{"formula": "VNbBa3O8", "sg": "R3m", "xc": "r²SCAN", "ΔHf [eV per atom]": -3.15}
{"formula": "Ta6Ti3C7Br2", "sg": "P3m1", "case": "spin-paired calculation", "xc": "r2SCAN+rVV10", "ΔHf [eV per atom]": -0.91}
{"formula": "PtDySi", "sg": "Pnma", "xc": "r²SCAN", "ΔHf [eV per atom]": -1.29}
{"formula": "ReCu3Ba4O12", "sg": "R-3m", "xc": "GGA-PBEsol", "ΔHf [eV per atom]": -1.78}